Computed values

compound & symmetry & method & average DOS within approximately ±0.2 eV of the Fermi level [states/eV per atom] \\
\hline
Ti-Ag-Al compound TiAgAl$_{5}$ & P4/mmm, #123 & SG4 & 0.392 \\